First-principles data

| compound | system | functional | remark | shortest Mo-Mo bond distance [angstrom] | d_max(Mo–Mo) [angstrom] | length of the Mo-N bond to the adsorbed species [angstrom] | length of the Mo-Si bond to the adsorbed species [angstrom] |
|---|---|---|---|---|---|---|---|
| pristine molybdenum (110) substrate | surface Mo atom (bonded to 10 Mo, and to N and Si of the adsorbate; 0.2 Å above the adsorbate-free surface's top heavy atom; one of 2 alike) beside reacted SiH2(NHtBu)2 (split into C8H21N2Si (on Mo) and H (on Mo)), coverage 0.65 per nm² | r2SCAN+rVV10 | other products may be lower | 2.69 | 3.24 | 2.53 | 2.86 |